Compound & Space group & Method & Formation enthalpy [eV per atom] \\
\hline
tetragonal RuLaBH & P4/nmm & DFT-r2SCAN & -0.60 \\